compound, case, method, remark, result
a-SiO2 with a surface OH coverage of 4.1 per nm², "reaction O-[C4H12NSi]* + MoCp2H2 → O-MoH(C5H5)2* + [C4H12NSi]H (MoCp2H2 = bis(cyclopentadienyl)dihydridomolybdenum) at a full inhibitor layer of bis(dimethylamino)dimethylsilane (bound by SiMe2(NMe2)2 + H* → SiC4H12N* + C2H7N; 2.1 per nm²), less one molecule per cell,, 1.45 nm² periodic slab model", r²SCAN+rVV10, an unconfirmed saddle; one patch of a glass that a learned potential made; the reference layer relaxed to a lower form; the slab has a lower form, reacting Si-H distance at the transition state 1.52 Å; reacting Mo-O distance at the transition state 2.84 Å; reacting Si-O distance at the transition state 2.94 Å; reacting Mo-H distance at the transition state 2.13 Å
clean Mo(110), "reaction SiH2(NEt2)2 → SiH(NEt2)2* + H* (SiH2(NEt2)2 = bis(diethylamino)silane) at a full inhibitor layer of (dimethylamino)trimethylsilane (bound by SiMe3(NMe2) → SiC5H14N* + ½ H2; 2.0 per nm²), less one molecule per cell,, 1.54 nm² periodic slab model", r²SCAN+rVV10, -, reacting Si-H distance at the transition state 2.02 Å; reacting H-Mo distance at the transition state 1.79 Å